| Crystal | Symmetry | Case | Method | Remark | 1/(e·abs(mean RH)) at 295 K [×10²² cm⁻³] | μH(295 K) per nm of mean free path [cm2/V·s] |
|---|---|---|---|---|---|---|
| Mo2OsB2 | Pnnm | at the r2SCAN equilibrium geometry, lattice constants ordered c < a < b | LAK + Boltzmann transport with a constant mean free path | the same calculation in r2SCAN missed its lab check | 7.09 | 0.728 |